Task: estimate the vdW-DF-cx result for W2SeTe3 in P-3m1, No. 164 (remark: doubtful: it includes the strain energy of another functional's geometry).
Answer: energy relative to the P3m1 order with 7% unlike pairs 1.306 meV/atom